{"formula": "Pt3Ag2", "sg": "R-3m, No. 166", "case": "interstitial F atom (F(i))", "xc": "r2SCAN meta-GGA", "binding energy of a single interstitial F atom [eV]": -0.61, "ΔV_rel(F_i) [Å3]": 16.3, "total magnetic moment of the cell with one extra F atom relative to the pristine cell [μB]": 0.00}
{"formula": "Mg2Ag3Ga", "sg": "Cmmm", "case": "interstitial F", "xc": "r2SCAN meta-GGA", "binding energy of a single interstitial F atom [eV]": 3.57, "ΔV_rel(F_i) [Å3]": 16.6, "total magnetic moment of the cell with one extra F atom relative to the pristine cell [μB]": 0.00}
{"formula": "Zr4AlC3", "sg": "P63/mmc", "case": "interstitial F", "xc": "revTPSS", "remark": "in a cell of 48 atoms", "binding energy of a single interstitial F atom [eV]": 3.62, "ΔV_rel(F_i) [Å3]": 2.0}
{"formula": "MgPt5", "sg": "Cmmm", "case": "interstitial F", "xc": "r2SCAN meta-GGA", "binding energy of a single interstitial F atom [eV]": -0.25, "ΔV_rel(F_i) [Å3]": 13.2, "total magnetic moment of the cell with one extra F atom relative to the pristine cell [μB]": 0.00}